Computed values

| compound | symmetry | case | method | remark | result |
|---|---|---|---|---|---|
| Ba3Ca4O7 | Immm | - | MACE-MPA-0 (machine-learned potential) | without LO-TO splitting | highest zone-center phonon 464 cm⁻¹ |
| Ge7S5Se2 | R-3m | - | r²SCAN | without LO-TO splitting | highest zone-center phonon 253 cm⁻¹ |
| TiPd4 | I4/m | - | HSE | - | formation energy -0.59 eV per atom |
| TlBiSTe | R3m | - | GGA-PBEsol | without LO-TO splitting | highest zone-center phonon 172 cm⁻¹ |
| CsYTlInI6 | R3 | - | r²SCAN | - | formation energy -1.40 eV per atom |
| LuTaO4 | I41/a | - | GAM | doubtful: it includes the strain energy of another functional's geometry | formation energy -2.79 eV per atom |
| Li2PdAl | F-43m | - | optPBE-vdW | - | density of states within about 0.2 eV of the Fermi level 0.379 states/eV per atom; mean Fermi velocity 8.294 10⁵ m/s; Drude plasma energy (mean over directions) 7.277 eV; resistivity times mean free path, ρλ (mean over directions) 8.418 10⁻¹⁶ Ω m² |
| InAl4SbAs4 | Imm2 | +1.5% biaxial strain in the (001) plane | r²SCAN | - | volume 25.5 Å³ per atom |
| ScZrP2 | R-3m | - | optB88-vdW | - | calculated band gap 0.00 eV |
| Sc2ZnAl3 | P6_3/mmc | - | r²SCAN | - | density of states within about 0.4 eV of the Fermi level 0.644 states/eV per atom |
| HgGa2Se2 | R-3m | - | GGA-PBEsol | - | hole mass (harmonic mean over directions) 0.231 m_e; shear modulus (Hill average) 11.17 GPa; Young's modulus (Hill average) 28.50 GPa; elastic constant C11 69.66 GPa; elastic constant C12 18.20 GPa |
| La2RhNiB2N2 | P-4m2 | - | GGA-PBEsol | - | density of states within about 0.2 eV of the Fermi level 0.282 states/eV per atom; shear modulus (Hill average) 77.49 GPa; Young's modulus (Hill average) 202.7 GPa; elastic constant C11 252.4 GPa; elastic constant C12 137.6 GPa; elastic constant C13 128.7 GPa |